DFT results

crystal	case	method	remark	zinc-67 quadrupolar coupling C_Q [MHz]	quadrupolar asymmetry parameter η_Q
amorphous InGaZnO4 (cooled at 270 K/ps)	Zn atom (bonded to 4 O; 2.55 Å from the defect) at interstitial H (charge +1; as a hydroxyl; nearest metals Zn at 2.6 Å, Ga at 2.7 Å, In at 2.7 Å, Zn at 2.7 Å and Zn at 2.8 Å)	r2SCAN	such values missed their lab check; a learned potential made the glass	-35.4	0.89